{"formula": "PdRh₇", "sg": "Fm-3m, no. 225", "xc": "r2SCAN", "r2SCAN resistivity of a square wire of width 8 nm at room temperature, including any spin-orbit correction [μΩ-cm]": 13.9, "Drude scattering time τ at room temperature [fs]": 8.4, "phonon contribution to the resistivity at 77 K from Ziman's formula with the r2SCAN functional and any spin-orbit coupling (SOC) correction [μΩ-cm]": 1.17, "r2SCAN plasma frequency [eV]": 8.18, "temperature coefficient of the phonon-limited resistivity at room temperature (r2SCAN, with any spin-orbit correction) [% per K]": 0.368, "resistivity anisotropy ρ_max/ρ_min (r2SCAN, with any spin-orbit correction)": 1.00}
{"formula": "VIn₃O₆", "sg": "R-3, no. 148", "case": "start: HSE06", "xc": "DFT (HSE06)", "bandgap of the HSE06 calculation used as input to G0W0 [eV]": 1.54}
{"formula": "Ti₅ON₄", "sg": "Immm, no. 71", "case": "wavelength: 633, thickness: 10", "xc": "r2SCAN", "plasma energy (minimum over polarisation directions) [eV]": 6.67, "ratio of the two largest principal plasma energies (smaller/larger)": 0.91, "reflectance (633 nm) [%]": 83, "plasmonic quality factor −ε_1/ε_2 at 633 nm": 2.70, "color coordinate L*": 89, "CIELAB red–green component": -1}
{"formula": "GaV₂N", "sg": "P6₃/mmc, no. 194", "xc": "PBEsol", "volume per atom [Å³ per atom]": 11.4}
{"formula": "NbTcAl", "sg": "P4/nmm", "xc": "anisotropic Eliashberg theory in r2SCAN", "anisotropic Eliashberg T_c (r2SCAN) [K]": 0.0}
{"formula": "Ti₅Si₃C", "sg": "P6₃/mcm, no. 193", "xc": "r2SCAN", "magnetic moment [Bohr magnetons per atom]": 0.00}
{"formula": "TaTe₂ (tantalum(IV) telluride)", "sg": "P6₃mc, no. 186", "xc": "vdW-DF3-opt2", "formation energy per atom [eV atom⁻¹]": -0.32}
{"formula": "Nd₂BaS₄", "sg": "I-42d, no. 122", "xc": "r2SCAN with independent particles and HSE06's gap", "Abbe number": 11.5, "spread in the absorption edge across light polarizations [eV]": 0.04, "independent-particle electronic dielectric constant": 6.60, "theoretical maximum solar cell efficiency for a film 500 nm thick [%]": 2.9, "α at λ = 589 nm [per μm]": 0.00}